| compound | system | method | remark | a_iso(²⁷Al) [MHz] | ²⁷Al dipolar hyperfine coupling b (A_∥ = a_iso + 2b) [MHz] |
|---|---|---|---|---|---|
| 2H-AlN | Hf–Hf complex (HfAl–HfAl), charge 0, spin 1, about Cs symmetry, nucleus: Al with 4 N at 1.85 to 1.90 Å, 3.03 Å from the atom with the most spin | DD-PBE0 on HSE06 geometries | the ground state is unsure; the isotropic part lacks core polarization | 7.44 | -0.52 |
| corundum (Al2O3) | Mg–C complex (MgAl–CAl), charge -1, spin 1/2, about C1 symmetry, nucleus: Al with 6 O at 1.83 to 2.08 Å, 3.14 Å from the atom with the most spin | HSE | the isotropic part lacks core polarization | 14.4 | 1.45 |